Relaxed structures from a DFT study of Ge on Y's site next to a vacancy of O in Y2O3 (Ia-3); on the Y site with 6 O at 2.25 to 2.33 Å

They can include metastable forms, forms that only their symmetry keeps from distorting, and reference structures, such as a clean host or a free molecule. Many lattices were held, and may come from another functional. Learned potentials proposed many of the starting structures, and made any amorphous part.

A supercell with the defect (1 Ge, 95 O and 63 Y atoms, charge -3), relaxed in r2SCAN:
159
Lattice="0 -10.6089 -10.6089 -10.6089 10.6089 0 10.6089 0 -10.6089" pbc="T T T"
O 6.768 -6.68 -20.165
O 9.483 -9.106 -19.805
O 1.374 -1.023 -19.714
Y 7.596 -5.315 -18.555
Y -2.337 0.006 -18.551
Y 5.28 -2.64 -18.264
Y -0.019 2.647 -18.235
O 9.205 -6.364 -17.397
O 3.919 -4.258 -17.419
O 1.384 1.053 -17.418
O 6.333 -6.808 -17.286
O 1.031 -3.803 -17.3
O -0.985 -1.459 -17.314
O 6.761 -3.928 -16.968
O 3.796 -1.373 -17.002
O -1.495 1.375 -16.926
Y -2.568 -2.347 -15.969
Y 7.915 -7.645 -15.888
Y 0.024 -5.335 -15.893
Y 5.286 -5.341 -15.896
Y 10.597 -5.31 -15.908
Y 2.653 -3 -15.93
Y 0.007 0.01 -15.911
Y 2.648 2.307 -15.923
O 3.791 -6.699 -14.859
O -1.446 -3.93 -14.873
O 9.083 -3.946 -14.893
O 1.521 -1.376 -14.875
O -3.857 1.326 -14.863
O -4.052 -1.682 -14.586
O 6.299 -1.496 -14.553
O 3.763 -9.554 -14.485
O 4.261 -3.815 -14.545
O 1.06 1.494 -14.535
O -1.059 3.781 -14.533
O 6.653 -6.388 -14.414
O 1.399 -4.252 -14.433
O -1.333 -1.027 -14.414
O 3.926 1.034 -14.422
Y 0.012 -2.649 -13.609
Y 5.24 -8.078 -13.522
Y -2.292 -5.309 -13.259
Y 3.005 -5.32 -13.258
Y 2.317 -0.004 -13.261
Y 7.57 -0.001 -13.267
Y -2.326 5.284 -13.271
Y -3.041 -0.016 -13.239
Y -5.233 -2.68 -13.045
Ge -6.676 -0.19 -13.01
Y 0.024 -8.014 -12.9
Y 5.293 -2.66 -12.919
Y 0.01 2.641 -12.918
O 1.382 -6.301 -12.115
O -3.909 -4.293 -12.079
O 6.66 -4.267 -12.118
O 3.923 -1.044 -12.1
O -1.329 1.019 -12.104
O 1.403 4.253 -12.106
O 4.266 -6.778 -11.979
O -1.036 -3.8 -11.987
O 1.065 -1.503 -11.99
O 6.297 1.497 -11.981
O 4.263 3.832 -11.982
O -1.109 6.739 -12.023
O -4.046 1.663 -11.924
O 6.777 -1.385 -11.657
O 1.518 1.373 -11.655
O -1.439 3.934 -11.657
O -1.511 -6.676 -11.635
O 3.814 -3.92 -11.649
O -3.843 -1.395 -11.603
O 1.2 -9.023 -11.342
Y -8.055 -2.256 -10.692
Y 0.023 5.348 -10.657
Y 2.645 -7.65 -10.621
Y -5.318 -5.279 -10.607
Y 0.005 -5.322 -10.61
Y -2.658 -3.007 -10.606
Y 2.652 -2.317 -10.596
Y 0.015 -0.017 -10.609
Y 5.292 -0.005 -10.598
Y -5.238 0.138 -10.623
Y 7.939 2.312 -10.608
Y -2.558 2.363 -10.564
Y 2.649 3 -10.603
Y -5.303 5.3 -10.608
Y -2.642 7.611 -10.63
O 1.49 -3.926 -9.57
O -1.483 -1.388 -9.587
O 3.792 1.37 -9.556
O -3.786 3.959 -9.553
O 1.525 6.704 -9.58
O -6.754 1.435 -9.497
O -1.561 9.22 -9.517
O -6.349 -1.452 -9.341
O 1.037 -6.766 -9.2
O -4.269 -3.815 -9.227
O 4.269 -1.508 -9.232
O -0.976 1.458 -9.218
O 1.029 3.824 -9.249
O -4.242 6.802 -9.24
O -1.389 -4.269 -9.104
O 1.387 -1.066 -9.108
O 6.647 1.04 -9.112
O -3.89 1.106 -9.093
O -6.665 4.285 -9.102
O 3.915 4.258 -9.113
O -1.353 6.347 -9.134
Y -0.006 -2.657 -8.278
Y 5.277 2.626 -8.271
Y -5.288 2.685 -8.285
Y 0.009 7.984 -8.328
Y 2.302 -5.31 -7.954
Y -7.611 0.02 -8.003
Y -2.302 -0.006 -7.958
Y -2.964 5.312 -7.963
Y 2.297 5.315 -7.969
Y 3.007 -0.018 -7.917
Y 0.014 2.641 -7.603
Y -5.29 7.946 -7.609
O -3.96 -1.042 -6.824
O 1.371 1.031 -6.836
O -1.36 4.268 -6.793
O -6.668 6.325 -6.81
O -3.928 9.539 -6.784
O 1.031 -3.861 -6.701
O -1.113 -1.505 -6.713
O 4.271 1.439 -6.662
O -6.34 1.511 -6.67
O -4.228 3.812 -6.676
O 3.82 -1.43 -6.362
O -1.542 1.393 -6.394
O 1.505 3.944 -6.383
O -3.787 6.658 -6.365
O -9.127 3.913 -6.335
Y -2.669 -2.313 -5.314
Y -5.315 0.003 -5.325
Y 2.589 2.282 -5.277
Y -2.631 2.998 -5.293
Y -5.298 5.289 -5.327
Y -7.975 7.616 -5.275
Y -0.006 0.026 -5.249
Y -5.366 10.474 -5.16
O 1.219 -1.577 -4.57
O -3.833 1.385 -4.271
O -6.798 3.911 -4.266
O 0.817 1.721 -4.112
O -1.091 3.865 -3.911
O -6.309 6.728 -3.947
O -1.459 -1.035 -3.81
O -3.938 4.264 -3.802
O -9.23 6.292 -3.794
Y 0.013 -2.598 -3.028
Y -5.312 2.659 -3.001
Y -7.597 5.318 -2.659
O -1.464 1.035 -1.506
O -9.833 8.884 -1.192
O -6.784 6.765 -1.072
Y -0.032 -0.011 -0.054
